Simulation summary

Calculations on a surface Ru atom (bonded to H and 9 Ru, and to C of the adsorbate; level with the adsorbate-free surface's top heavy atom) beside intact adsorbed Ru(EtCp)2 on bare Ru(0001) slab (0.99 nm⁻² coverage) with r2SCAN+rVV10 (remark: at best metastable, as a reacted form is lower) yield a Ru–H bond length of 1.97 angstrom, a lower end of the Ru–Ru bond-length range of 2.58 angstrom, a longest Ru–Ru bond of 2.74 angstrom and a surface–adsorbate Ru–C bond length of 2.37 angstrom.